1. hydroxylated monoclinic HfO2(-111), with 2.3 terminal OH and 2.3 bridging OH per nm², Cl atom (in Cl3Si; bonded to Si) of reacted SiCl4 (split into Cl3Si (on Hf and O) and Cl (on Hf)), coverage 0.76 per nm²: HSE06 ΔSCF on r2SCAN+rVV10 geometries (remark: not checked against measurements; other products may be lower) Cl 2p3/2 binding energy shift relative to Cl bonded to Si in gas-phase SiCl4 -2.69 eV
2. amorphous SiO2 with 4.1 Si-CH3 per nm², Cl atom (bonded to Si of the surface) of reacted atomic Cl (bonded to the surface, from which CH3 came loose), coverage 0.69 per nm²: PBEsol ΔSCF on r2SCAN+rVV10 geometries (remark: not checked against measurements; one small patch, and a learned potential made the glass; other products may be lower) Cl 2p3/2 binding energy shift relative to Cl bonded to H in gas-phase HCl -2.46 eV
3. bare α-Al2O3(0001), Cl atom (in CH3Cl2Si; bonded to Si) of reacted SiMeCl3 (split into CH3Cl2Si (on Al and O) and Cl (on Al)), coverage 0.73 per nm²: r2SCAN ΔSCF on r2SCAN+rVV10 geometries (remark: not checked against measurements; other products may be lower) core-level Cl 2p3/2 binding-energy shift (relative to Cl bonded to Si in gaseous SiMeCl3) -1.36 eV, initial-state part of the Cl 2p3/2 shift (relative to Cl bonded to Si in gaseous SiMeCl3) -0.43 eV, final-state (screening) part of the Cl 2p3/2 shift (relative to Cl bonded to Si in gaseous SiMeCl3) -0.93 eV
4. bare NiSi (010) substrate (Pnma axes, b < a, c), Cl atom (bonded to Si of the surface) of reacted PCl3 (split into Cl2P (on Ni and Si) and Cl (on Si)), coverage 0.89 per nm²: PBEsol ΔSCF on r2SCAN+rVV10 geometries (remark: not checked against measurements; the thin slab distorts; the surface is metastable, as it has a lower form; other products may be lower) Cl 2p3/2 binding energy plus the adsorbate-free surface's work function minus the 2p3/2 binding energy of Cl bonded to P in gaseous PCl3 -2.99 eV
5. bare amorphous InGaZnO4, Cl atom (bonded to Ti, and to Zn of the surface) of intact adsorbed TiCl4, coverage 0.86 per nm²: r2SCAN ΔSCF on r2SCAN+rVV10 geometries (remark: not checked against measurements; one small patch, and a learned potential made the glass) Cl 2p3/2 binding energy shift relative to Cl bonded to Ti in gas-phase TiCl4 -1.32 eV, initial-state term of ΔE_B(Cl 2p3/2) relative to Cl attached to Ti in TiCl4 gas -0.16 eV, final-state component ΔE_final of the Cl 2p3/2 shift from Cl bonded to Ti in TiCl4 gas -1.16 eV
6. uncovered (0001) face of ruthenium, Cl atom (bonded to Ta) of intact adsorbed TaCl5, coverage 0.99 per nm²: r2SCAN ΔSCF on r2SCAN+rVV10 geometries (remark: not checked against measurements; a charge-transfer final state, so the main line may lie higher) Cl 2p3/2 binding energy plus the adsorbate-free surface's work function, minus the 2p3/2 binding energy of Cl bonded to Ta in gaseous TaCl5 at 2.27 Å from its heavy neighbor -3.47 eV, final-state (screening) part of the Cl 2p3/2 shift (relative to Cl bonded to Ta in gaseous TaCl5, 2.27 Å from its heavy neighbour, after adding the adsorbate-free surface's work function) -2.00 eV
7. uncovered (110) face of molybdenum, Cl atom (bonded to 3 Mo of the surface) of reacted SiMe3Cl (split into C3H9Si (on Mo) and Cl (on Mo)), coverage 0.89 per nm²: RPBE ΔSCF on r2SCAN+rVV10 geometries (remark: not checked against measurements; other products may be lower) core-level Cl 2p3/2 binding-energy shift (relative to Cl bonded to Si in gaseous SiMe3Cl, after adding the adsorbate-free surface's work function) -1.36 eV
8. p(2×2)-O/Ir(111) (0.25 ML, fcc hollow), Cl atom (bonded to W; Cl-W 2.31 Å) of intact adsorbed WCl5, coverage 0.98 per nm²: RPBE ΔSCF on r2SCAN+rVV10 geometries (remark: not checked against measurements; a bond of the surface opens) Cl 2p3/2 binding energy plus the adsorbate-free surface's work function minus the 2p3/2 binding energy of Cl bonded to H in gaseous HCl -4.04 eV